DFT results

Mg3Cu2Cd2P4 [P-3m1] by PET-OMat-S (machine-learned potential) → elastic modulus C44 17.82 GPa, isotropic Poisson ratio (VRH) 0.366, longitudinal sound velocity v_l (polycrystalline) 4.637 km s⁻¹, polycrystalline transverse sound velocity 2.131 km s⁻¹, elastic Debye temperature θ_D 273.6 K
CoIn2 [Fm-3m], on the lattice of PdIn2 by PBEsol → elastic modulus C44 28.63 GPa, maximum spin magnetic moment on a single atom 0.000 μ_B, isotropic Poisson ratio (VRH) 0.248, longitudinal sound velocity v_l (polycrystalline) 3.501 km s⁻¹, polycrystalline transverse sound velocity 2.026 km s⁻¹, elastic Debye temperature θ_D 241.1 K
hexagonal NbTiIr6 [P-6m2] by PET-OMAD-S (machine-learned potential) → elastic modulus C44 147.1 GPa, isotropic Poisson ratio (VRH) 0.278, longitudinal sound velocity v_l (polycrystalline) 5.377 km s⁻¹, polycrystalline transverse sound velocity 2.981 km s⁻¹, elastic Debye temperature θ_D 406.8 K
trigonal Na2BeSnP2 [P3m1], fixed Na2BeGeP2 cell by SevenNet-l3i5 (machine-learned potential) → elastic modulus C44 13.53 GPa, isotropic Poisson ratio (VRH) 0.331, longitudinal sound velocity v_l (polycrystalline) 5.346 km s⁻¹, polycrystalline transverse sound velocity 2.688 km s⁻¹, elastic Debye temperature θ_D 332.6 K